a 3-layer stack of MoS2 in AbA BcB AbA stacking (sites lettered from the bottom, anions in capitals) was studied in LDA (remark: not checked against measurements), where its spacing between the facing atomic planes of layers 1 and 2 (from the bottom) equals 2.890 Å and its spacing between the facing atomic planes of layers 2 and 3 (from the bottom) equals 2.890 Å.
A complex of W on the Hf site and a Hf-site vacancy in monoclinic hafnium oxide (most stable geometry for each charge state) was studied in HSE06 (remark: the supercell may bias an open shell's anisotropy; not checked against measurements), where its slope of the formation energy with tensile biaxial strain in the (001) plane (charge -3, Fermi level at the valence band top) equals -165 meV/% and its slope of the formation energy with tensile strain under uniaxial stress along [100] (charge -3, Fermi level at the valence band top) equals -137 meV/%.
gaseous Ni(CO)(PF3) (name: carbonyl(trifluorophosphine)nickel) was studied in binary-encounter-Bethe (BEB) theory on Hartree-Fock orbitals with an ωB97M-V threshold (remark: not checked against measurements; its ionization threshold is unsure; Hartree-Fock's electronic state may differ from DFT's), where its peak total electron-impact ionization cross section equals 11.1 Å² and its electron energy at the peak of the ionization cross section equals 118 eV.
Within LAK on r2SCAN geometries, an O atom (bonded to 1 In, 1 Ga and 2 Zn; 3.15 Å from the defect) at interstitial H (charge +1; as a hydroxyl; nearest metals Zn at 2.4 Å, Zn at 2.5 Å, Zn at 2.6 Å, Zn at 2.8 Å and Zn at 2.9 Å) in amorphous 1:3:6 indium-gallium-zinc oxide (remark: such values missed their lab check; a learned potential made the glass; includes a lasting rearrangement of the glass) is found to have a quadrupole coupling C_Q of ¹⁷O of 4.49 MHz.
Within LAK on r2SCAN geometries, an O atom (bonded to 2 In and 1 Ga; 3.12 Å from the defect) at an O vacancy (charge +2; the missing O was bonded to 1 In, 1 Ga and 1 Zn; nearest metals Ga at 2.0 Å, Zn at 2.1 Å, In at 2.3 Å, Ga at 2.6 Å and Ga at 3.3 Å) in underdense amorphous InGaZnO4 of density 5.53 g/cm³ (remark: such values missed their lab check; a learned potential made the glass; includes a lasting rearrangement of the glass) is found to have a quadrupole coupling C_Q of ¹⁷O of 4.95 MHz.
the reaction NH3* → NH2* + H* on Ru(10-15) precovered with 5.9 C2H5 per nm² (1.35 nm² cell) was studied in RPBE//rev-vdW-DF2 (remark: the layer has a lower arrangement that the search missed; the layer rearranges into a higher form than its reference, and a lower one may exist; the search may have missed a lower arrangement of the layer), where its energy of the transition state less that on the clean surface, both relative to the gas equals 1.10 eV.
Within PBEsol, Cl diffusion along the Σ5 (310)[001] symmetric tilt grain boundary in bcc Mo (remark: the same calculation in r2SCAN missed its lab check) is found to have an energy of the substitutional Cl above the most stable state of Cl there of 0.00 eV and an energy of the Cl interstitial or interstitialcy above the most stable state of Cl there of 0.07 eV.
Within HISS, a native O interstitial in sapphire (alumina) (overall spin moment 2 μB when the defect charge is +2, 1 μB when it is +1) (remark: the same atoms are lower as another defect; the spin is unsure; from an extrapolated curve; such values missed their lab check) is found to have a relaxation energy (charge +2, from the geometry of charge +1) of 1.63 eV and a Huang Rhys factor (charge +2, from the geometry of charge +1) of 29.
A complex of Ge on the Si site and an O-site vacancy in quartz (silica) (#154) (charge -1, spin 1/2, about C1 symmetry, nucleus: O with 2 Si at 1.60 to 1.65 Å, 3.67 Å from the atom with the most spin) was studied in HSE06 (remark: a lower, rearranged state exists), where its net p spin on the atom (in its PAW sphere) equals 0.015 electrons.
H2O adsorbed on a full inhibitor layer of chlorotrimethylsilane (bound by SiMe3Cl → SiC3H9* + Cl*; 2.0 per nm²) on bare W(110) (1.48 nm² cell, gas at 10 Pa) was studied in transition-state theory on optB88-vdW//r2SCAN+rVV10 (remark: r2SCAN+rVV10 missed its lab check on layers' densities and losses; includes a rearrangement of the surface), where its log10 of the equilibrium fractional coverage by the intact molecule, ignoring reactions (250 °C) equals -6.8.
A Ru atom (bonded to H and 9 C, and to Si of the surface) of intact adsorbed RuCp2 on bare (0001)-oriented β-Si3N4 surface (0.67 nm⁻² coverage) was studied in HSE06 ΔSCF on r2SCAN+rVV10 geometries (remark: not checked against measurements; the surface is metastable, as it has a lower form; partly dissociated, with a bond stretched by over 18%; less sure, as electrons probably drifted into a level that the hole pulls down; less sure for a transition metal in a compound), where its core-level Ru 3d5/2 binding-energy shift (relative to Ru bonded to 10 C in gaseous RuCp2) equals 1.76 eV.
AlCl2F* dissociation to AlCl2* + F* on the CoAl(110) surface exposing both Al and Co was studied in rev-vdW-DF2 (remark: this method missed its lab check; no saddle was found on the path; the top lies below the separated reactants or products), where its energy of the proposed path's top above the adsorbed reactant equals 0.60 eV and its energy of the proposed path's top relative to the gas-phase reactant equals -1.44 eV.
An O atom (bonded to 4 In at 2.13 to 2.50 Å) (the lower in coupling of 2 such) in amorphous In2O3 (defect-free, quenched sample 1) was studied in HSE06 on r2SCAN geometries (remark: such values missed their lab check; a learned potential made the glass), where its quadrupole coupling C_Q of ¹⁷O equals 1.38 MHz.
Within HSE06, interstitial C near the interface of SiO2 on the polar faces of 4H-SiC (0.6 Å into the amorphous SiO2 from interface 2, the C face, (000-1), of 4H-SiC against SiO2, bonded to 1 C + 2 O at charge +2, bonded to 1 C + 1 H + 1 O + 1 Si at charge -2) (remark: one site in one model; one charge is only metastable; includes a wider rearrangement of the stack; the defect moves or rebonds away from this site; this method missed its lab check; includes rebonding) is found to have a vertical level above valence band of 4H-SiC (charge -2 to -1) of 1.79 eV, a relaxation energy after the vertical transition (charge -2 to -1) of 1.88 eV and a mass-weighted displacement ΔQ between the charge states (-1/-2) of 5.8 amu^½ Å.
The reaction H(surface) + HBr(g) → Br(surface) + H2(g) on Si(111), with one H on each top Si atom, after replacing 7.8 H per nm² by Br (1.15 nm² cell) was studied in RPBE//r2SCAN+rVV10 (remark: r2SCAN+rVV10 missed its lab check on metals), where its mean reaction energy (from zero up to this coverage) equals -0.47 eV and its mean reaction energy (from 5.2 per nm² up to this coverage) equals -0.28 eV.
A Ga atom (bonded to 4 O; 3.84 Å from the defect) at interstitial H (charge +1; as a hydroxyl; nearest metals Ga at 2.5 Å, Ga at 2.5 Å, Zn at 2.6 Å, Zn at 2.9 Å and Ga at 3.1 Å) in a-GaZnO (Ga:Zn = 5:1) was studied in LAK on r2SCAN geometries (remark: such values missed their lab check; a learned potential made the glass), where its quadrupole coupling C_Q of ⁷¹Ga equals 28.8 MHz.